r²SCAN predicts that wurtzite Al0.67Sc0.33N with Hf on 8.33% of the cation sites and C on 8.33% of the anion sites (stress-free, one quasi-random Al28Sc16Hf4C4N44 cell, uniform polarization reversal through the layered hexagonal structure) (remark: not checked against measurements) has a ferroelectric switching barrier of 79.3 meV per formula unit, an energy difference between the reversed and initial states at fixed dopant positions of 15.6 meV per formula unit and a half of the polarisation reversal 2P_s along the c-axis of 94.6 μC cm⁻².

LDA predicts that wurtzite AlN with B on 8.33% of the cation sites and La on 8.33% of the cation sites (stress-free, one quasi-random Al40B4La4N48 cell, uniform polarization reversal through the layered hexagonal structure) (remark: not checked against measurements) has a ferroelectric switching barrier of 263.3 meV per formula unit, an energy difference between the reversed and initial states at fixed dopant positions of -6.4 meV per formula unit and a half of the polarisation reversal 2P_s along the c-axis of 129.9 μC cm⁻².

r²SCAN gives F trapped at a vacancy of C in zirconium(IV) carbide (Fm-3m, #225) (F next to 6 Zr, including the vacancy's formation, F taken from F2 gas, removed C referred to the pure element) (remark: not checked against measurements) a dissolution energy neglecting zero-point vibrations of -4.02 eV and a dissolution energy including zero-point vibrational energy of -4.01 eV.

HSE06 gives oxygen interstitial close to the amorphous HfO2/amorphous In2O3 interface (0.3 Å into the amorphous HfO2 from interface 2, bonded to 1 Hf + 2 O at charge +2, bonded to 3 Hf at charge -2) (remark: one site in one model; one charge is only metastable; not converged with the cell's size; its depth differs with its charge; this method missed its lab check; includes rebonding) a mass-weighted displacement ΔQ between charge states 0 and -1 of 23.8 amu^½ Å.

r2SCAN ΔSCF on r2SCAN+rVV10 geometries gives a surface O atom (bonded to H and 2 Hf; donating an H bond to S; 0.4 Å below the adsorbate-free surface's top heavy atom) beside reacted H2S (split into SH (on Hf) and H (on O)) on bare amorphous HfO2 (coverage 0.84 per nm²) (remark: its lab check passed, but had no case like this; one small patch, and a learned potential made the glass; other products may be lower) a BE(O 1s) relative to E_vac of the surface prior to adsorption (single-line experimental calibration) of 536.97 eV, an O 1s binding energy shift relative to the substrate peak of 1.36 eV, an initial-state contribution to the O 1s core-level shift relative to the substrate peak of 0.38 eV and a relaxation contribution to the O 1s chemical shift with respect to the substrate peak of 0.98 eV.

r2SCAN+rVV10 predicts that the band of the in-plane vibration of H bonded to three Rh (the lower in wavenumber of 2 such; one mode per cell) at the reacting site before the step NMe2* + H* → HNMe2 (earlier: HNMe2 dissociates at a bond to H) on bare Rh(111) (1.0 nm² cell) (remark: not checked against measurements) has an infrared intensity I⊥ (per cell, field perpendicular to the surface plane) of 0.0 km/mol.

DD-PBE0 on HSE06 geometries predicts that a pair made of substitutional N on the O site and substitutional N on the O site in rutile germanium(IV) oxide (P42/mnm, #136) (charge +1, spin 1/2, about C1 symmetry, nucleus: N with 1 N at 1.44 Å and 3 Ge at 1.92 to 2.08 Å, part of the defect, 1.44 Å from the atom with the most spin) (remark: this charge is never the stable one) has a ¹⁴N isotropic hyperfine coupling constant of -1.35 MHz, a ¹⁴N anisotropic hyperfine constant b (A∥ = a + 2b) of 6.59 MHz, a quadrupolar coupling constant CQ for nitrogen-14 of 4.50 MHz and a N↑ − N↓ in the atom's Voronoi cell of 0.105 electrons.

LAK on r2SCAN geometries gives an O atom (bonded to 3 In and 1 Ga at 1.85 to 2.64 Å) in amorphous In-Ga oxide (In:Ga = 3:1) (defect-free, quenched sample 6) (remark: such values missed their lab check; a learned potential made the glass) a C_Q (e²qQ/h) of ¹⁷O of 2.77 MHz.